Relaxed structures from a DFT study of the step TaCl5 → TaCl4* + Cl* on bare Mo(110)

They can include metastable forms, forms that only their symmetry keeps from distorting, and reference structures, such as a clean host or a free molecule. Many lattices were held, and may come from another functional. Learned potentials proposed many of the starting structures, and made any amorphous part.

A slab (5 Cl, 64 Mo and 1 Ta atoms), relaxed in r2SCAN+rVV10 with the first 32 atoms held:
70
Lattice="10.8912 0 0 -3.6304 10.2683 0 0 0 19" pbc="T T F"
Mo 0.908 1.284 4.75
Mo 3.63 1.284 4.75
Mo 6.353 1.284 4.75
Mo 9.076 1.284 4.75
Mo 0 3.851 4.75
Mo 2.723 3.851 4.75
Mo 5.446 3.851 4.75
Mo 8.168 3.851 4.75
Mo -0.908 6.418 4.75
Mo 1.815 6.418 4.75
Mo 4.538 6.418 4.75
Mo 7.261 6.418 4.75
Mo -1.815 8.985 4.75
Mo 0.908 8.985 4.75
Mo 3.63 8.985 4.75
Mo 6.353 8.985 4.75
Mo 0 0 6.973
Mo 2.723 0 6.973
Mo 5.446 0 6.973
Mo 8.168 0 6.973
Mo -0.908 2.567 6.973
Mo 1.815 2.567 6.973
Mo 4.538 2.567 6.973
Mo 7.261 2.567 6.973
Mo -1.815 5.134 6.973
Mo 0.908 5.134 6.973
Mo 3.63 5.134 6.973
Mo 6.353 5.134 6.973
Mo -2.723 7.701 6.973
Mo 0 7.701 6.973
Mo 2.723 7.701 6.973
Mo 5.446 7.701 6.973
Mo 0.918 1.249 9.193
Mo 3.627 1.312 9.2
Mo 6.337 1.289 9.244
Mo 9.083 1.284 9.239
Mo 5.459 3.846 9.203
Mo -0.011 3.858 9.201
Mo 2.734 3.866 9.181
Mo 8.161 3.868 9.175
Mo -0.896 6.413 9.202
Mo 1.802 6.433 9.204
Mo 4.546 6.422 9.209
Mo 7.26 6.415 9.212
Mo -1.827 8.974 9.188
Mo 0.898 8.975 9.187
Mo 3.635 8.987 9.2
Mo 6.352 8.982 9.181
Mo 5.484 0.01 11.315
Mo 1.815 2.618 11.318
Mo 9.941 2.608 11.276
Mo 3.66 5.142 11.284
Mo 6.366 5.083 11.337
Mo 9.048 5.131 11.322
Mo 2.731 7.693 11.313
Mo 5.426 7.721 11.323
Mo 8.137 7.681 11.278
Mo -0.89 10.213 11.337
Mo 7.201 2.602 11.38
Mo 0.845 5.178 11.381
Mo 0.048 7.672 11.387
Mo 4.631 10.188 11.351
Mo 0.008 0.009 11.456
Mo 4.444 2.611 11.49
Cl 7.03 0.858 13.268
Ta 2.175 1.273 13.476
Cl 1.078 3.582 13.603
Cl -0.393 9.252 13.68
Cl 0.048 0.266 14.026
Cl 4.221 2.405 14.081

A slab (5 Cl, 64 Mo and 1 Ta atoms), relaxed in rev-vdW-DF2 with the first 32 atoms held:
70
Lattice="10.8912 0 0 -3.6304 10.2683 0 0 0 19" pbc="T T F"
Mo 0.908 1.284 4.75
Mo 3.63 1.284 4.75
Mo 6.353 1.284 4.75
Mo 9.076 1.284 4.75
Mo 0 3.851 4.75
Mo 2.723 3.851 4.75
Mo 5.446 3.851 4.75
Mo 8.168 3.851 4.75
Mo -0.908 6.418 4.75
Mo 1.815 6.418 4.75
Mo 4.538 6.418 4.75
Mo 7.261 6.418 4.75
Mo -1.815 8.985 4.75
Mo 0.908 8.985 4.75
Mo 3.63 8.985 4.75
Mo 6.353 8.985 4.75
Mo 0 0 6.973
Mo 2.723 0 6.973
Mo 5.446 0 6.973
Mo 8.168 0 6.973
Mo -0.908 2.567 6.973
Mo 1.815 2.567 6.973
Mo 4.538 2.567 6.973
Mo 7.261 2.567 6.973
Mo -1.815 5.134 6.973
Mo 0.908 5.134 6.973
Mo 3.63 5.134 6.973
Mo 6.353 5.134 6.973
Mo -2.723 7.701 6.973
Mo 0 7.701 6.973
Mo 2.723 7.701 6.973
Mo 5.446 7.701 6.973
Mo 0.919 1.248 9.189
Mo 3.626 1.312 9.196
Mo 6.339 1.29 9.234
Mo 9.082 1.283 9.233
Mo 5.458 3.844 9.199
Mo -0.009 3.857 9.197
Mo 2.732 3.866 9.176
Mo 8.162 3.87 9.172
Mo -0.895 6.413 9.198
Mo 1.801 6.432 9.201
Mo 4.547 6.422 9.204
Mo 7.258 6.413 9.208
Mo -1.826 8.974 9.183
Mo 0.897 8.976 9.183
Mo 3.634 8.987 9.197
Mo 6.353 8.984 9.177
Mo 5.486 0.017 11.303
Mo 1.812 2.621 11.313
Mo 9.941 2.605 11.268
Mo 3.657 5.143 11.279
Mo 6.364 5.087 11.333
Mo 9.05 5.132 11.318
Mo 2.73 7.693 11.308
Mo 5.43 7.717 11.322
Mo 8.138 7.683 11.273
Mo -0.893 10.213 11.331
Mo 4.636 10.186 11.345
Mo 7.196 2.599 11.371
Mo 0.844 5.176 11.379
Mo 0.05 7.675 11.385
Mo 0.009 0.01 11.451
Mo 4.449 2.607 11.478
Cl 7.038 0.853 13.261
Ta 2.184 1.276 13.474
Cl 1.104 3.603 13.596
Cl -0.405 9.23 13.663
Cl 0.045 0.262 14.009
Cl 4.244 2.416 14.052

A slab (5 Cl, 64 Mo and 1 Ta atoms), relaxed in PBEsol with the first 32 atoms held:
70
Lattice="10.8912 0 0 -3.6304 10.2683 0 0 0 19" pbc="T T F"
Mo 0.908 1.284 4.75
Mo 3.63 1.284 4.75
Mo 6.353 1.284 4.75
Mo 9.076 1.284 4.75
Mo 0 3.851 4.75
Mo 2.723 3.851 4.75
Mo 5.446 3.851 4.75
Mo 8.168 3.851 4.75
Mo -0.908 6.418 4.75
Mo 1.815 6.418 4.75
Mo 4.538 6.418 4.75
Mo 7.261 6.418 4.75
Mo -1.815 8.985 4.75
Mo 0.908 8.985 4.75
Mo 3.63 8.985 4.75
Mo 6.353 8.985 4.75
Mo 0 0 6.973
Mo 2.723 0 6.973
Mo 5.446 0 6.973
Mo 8.168 0 6.973
Mo -0.908 2.567 6.973
Mo 1.815 2.567 6.973
Mo 4.538 2.567 6.973
Mo 7.261 2.567 6.973
Mo -1.815 5.134 6.973
Mo 0.908 5.134 6.973
Mo 3.63 5.134 6.973
Mo 6.353 5.134 6.973
Mo -2.723 7.701 6.973
Mo 0 7.701 6.973
Mo 2.723 7.701 6.973
Mo 5.446 7.701 6.973
Mo 8.165 3.869 9.148
Mo 0.917 1.247 9.162
Mo 3.628 1.312 9.167
Mo 6.339 1.291 9.209
Mo 9.083 1.284 9.211
Mo 5.458 3.846 9.174
Mo -0.009 3.857 9.173
Mo 2.735 3.868 9.152
Mo -0.896 6.413 9.175
Mo 1.802 6.432 9.177
Mo 4.547 6.423 9.18
Mo 7.257 6.412 9.183
Mo -1.829 8.971 9.157
Mo 0.896 8.973 9.157
Mo 3.631 8.988 9.174
Mo 6.351 8.982 9.153
Mo 9.945 2.608 11.223
Mo 3.657 5.142 11.227
Mo 8.139 7.681 11.219
Mo 5.487 0.019 11.255
Mo 1.815 2.617 11.256
Mo 7.195 2.598 11.314
Mo 6.363 5.087 11.277
Mo 9.051 5.131 11.263
Mo 0.846 5.175 11.321
Mo 0.05 7.676 11.329
Mo 2.73 7.693 11.255
Mo 5.429 7.719 11.265
Mo -0.893 10.212 11.271
Mo 4.635 10.19 11.295
Mo 0.005 0.011 11.4
Mo 4.448 2.606 11.427
Cl 7.016 0.86 13.163
Ta 2.187 1.268 13.395
Cl 1.087 3.563 13.496
Cl -0.406 9.242 13.564
Cl 0.075 0.237 13.924
Cl 4.231 2.412 13.964
